Simulation summary

At the r2SCAN on HSE06 geometries level, tungsten replacing hafnium (WHf) in m-HfO$_{2}$ (charge 0, spin 1, about C1 symmetry, nucleus: W with 7 O at 2.02 to 2.19 Å, part of the defect and with the most spin) (remark: transition-metal guests' couplings missed their lab check; the orbital term is left out, and may be large; the isotropic part lacks core polarization; in a test radical the isotropic part was over 25% off the all-electron value) shows a b(¹⁸³W) (hyperfine tensor with A∥ = a + 2b) of 8.50 MHz. At the r2SCAN on HSE06 geometries level, a vacant indium site neighboring tungsten replacing indium (VIn–WIn) in monoclinic indium gallium zinc oxide (InGaZnO$_{4}$) [P2/m, No. 10] (Ga and Zn ordered in rows, charge +2, spin 1, on the In site with 6 O at a mean 2.19 Å and the In site with 6 O at a mean 2.19 Å, about C2 symmetry, nucleus: W with 6 O at 1.80 to 2.07 Å, part of the defect, 5.2 Å from the atom with the most spin) (remark: transition-metal guests' couplings missed their lab check; the isotropic part lacks core polarization; in a test radical the isotropic part was over 25% off the all-electron value) shows a b(¹⁸³W) (hyperfine tensor with A∥ = a + 2b) of 0.01 MHz.